Compound; Case; Theory; Remark; In 3d BE shift vs. mean In BE of the defect-free film [eV]
low-density a-InGaZnO4 (ρ = 5.53 g/cm³); "In atom (with a share of the trapped electrons; neighbours O at 2.10, 2.18, 2.34 and 2.35 Å; nearest metal In at 3.03 Å; 3.65 Å from the defect) at interstitial H (charge -1; as a hydroxyl; nearest metals Ga at 2.4 Å, In at 2.8 Å, In at 2.8 Å, Ga at 2.9 Å and Zn at 2.9 Å)"; HSE06 ΔSCF on r2SCAN geometries; "not checked against measurements; a learned potential made the glass; it may ionize in a larger cell; metals trap two of the electrons, and in HSE06 such forms are almost never as stable as charge +1; includes a lasting rearrangement of the glass; without the cell's charged background, about 0.2 eV higher per unit of positive charge"; -0.48
In2O3 in the amorphous phase; "In atom (with a share of the trapped electrons; neighbours O at 2.12, 2.19, 2.21 and 2.30 Å; nearest metal In at 2.99 Å; 3.92 Å from the defect) at interstitial H (charge -1; as a hydroxyl; nearest metals In at 2.6 Å, In at 2.7 Å, In at 2.7 Å, In at 3.2 Å and In at 3.2 Å)"; HSE06 ΔSCF on r2SCAN geometries; "not checked against measurements; a learned potential made the glass; it may ionize in a larger cell; metals trap two of the electrons, and in HSE06 such forms are almost never as stable as charge +1; includes a lasting rearrangement of the glass; without the cell's charged background, about 0.2 eV higher per unit of positive charge"; -0.65